Within HSE06, interstitial F next to interstitial F in 4H-SiC (space group P63mc) (in its lowest form at each charge) (remark: the pair may not be bound; not checked against measurements) is found to have an Ω_rel for q = -2 with EF at the valence-band maximum of 17.8 Å3, a relaxation volume for q = -2, EF at the CBM of 17.0 Å3, a dE_f/dε_∥ ((001) biaxial strain, tension positive, charge state -2, EF = E_VBM) of -375 meV/% and a dE^f/dε under [100] uniaxial tension, charge state -2, EF = EV of -148 meV/%.
an isolated neutral N–Cl atom pair (lowest state found, E(AB) − E(A) − E(B)) was studied in scalar-relativistic LDA (remark: not checked against measurements), where its interaction energy at a separation of 0.1 Å equals 8938.2 eV, its interaction energy at a separation of 0.125 Å equals 6282.3 eV, its interaction energy at a separation of 0.15 Å equals 4649.9 eV, its interaction energy at a separation of 0.2 Å equals 2793.5 eV, its interaction energy at a separation of 0.25 Å equals 1784.7 eV and its interaction energy at a separation of 0.3 Å equals 1184.3 eV.
Interstitial Fe in α-Al2O3 (space group R-3c) (charge +1, spin 3/2, about Ci symmetry, nucleus: O with 4 Al at 1.88 to 2.04 Å and 1 Fe at 2.06 Å, 2.06 Å from the atom with the most spin, mean of 4 alike) was studied in HSE06, where its l = 1 component of the spin population in the atom's PAW sphere equals 0.026 electrons.
Within r2SCAN+SOC + Boltzmann transport with a constant mean free path, Ag3Ca5 (space group I4/mcm) (crystal structure from r2SCAN) (remark: the same calculation in r2SCAN missed its lab check) is found to have a low-field ordinary Hall constant at 295 K for a field applied along the a direction (positive if hole-like) of -7.80 ×10⁻¹⁰ m³/C, an initial slope dρ_H/dB of the ordinary Hall resistivity at 295 K for B ∥ c (negative if electron-like) of -0.099 ×10⁻¹⁰ m³/C and an ordinary Hall coefficient R0 in the weak-field limit at 295 K, averaged over directions (negative for electron-like carriers) of -5.23 ×10⁻¹⁰ m³/C.
Within PBE0-D3(BJ)//ωB97X-D3(BJ), the gas-phase ion-pair formation e⁻ + SiMe2Cl2 → SiMe2Cl⁺ + Cl⁻ + e⁻ (remark: not checked against measurements) is found to have a 0 K thermochemical threshold energy of 8.06 eV.
A Hf atom (bonded to 6 O at 2.03 to 2.13 Å; 4.1 Å into the amorphous HfO2 from the interface) in a stack of HfO2-on-GaAs heterostructure with (110) substrate orientation was studied in r2SCAN ΔSCF on HSE06 geometries (remark: atoms' shifts narrowly missed their lab check; one small model of the interface; the frozen core made Hf's shifts 21% too large in test molecules), where its Hf 4f chemical shift from the average binding energy in the bulk-like region of the amorphous HfO2 equals -0.29 eV.
An I atom (in HfI3; bonded to Hf; accepting an H bond from N; one of 3 alike) of the adsorbed product of the step N-H* + HfI4 → N-HfI3* + HI on β-Si3N4(0001) termination carrying 6.0 NH2 + 6.0 NH per nm² (adsorbed at an areal density of 0.67/nm²) was studied in PBEsol ΔSCF on r2SCAN+rVV10 geometries (remark: not checked against measurements; the product may have lower forms), where its I 3d5/2 core-electron binding energy shift (ΔCEBE) relative to I bound to Hf in an isolated HfI4 molecule equals -3.82 eV.
Within ωB97M-V//ωB97X-D3(BJ), the gas-phase dissociation CuCl(CNMe)⁻ → Cu(CNMe)⁻ (as loosely held pieces) + Cl (CNMe: methyl isocyanide) (remark: not checked against measurements) is found to have an energy change on dissociation at 0 K of 4.85 eV.